Simulation summary

At the HSE level, GaY<sub>3</sub>Se<sub>4</sub>S<sub>2</sub> [#1] shows an energy of mixing from Y3GaS6 and Y3GaSe6 in the Cmc21 structure of 6.029 meV/atom.